Compound & Space group & Method & Atomic volume [Å3/atom] \\
\hline
rhombohedral LaCuPO & R-3m, no. 166 & DFT-PBEsol & 17.1 \\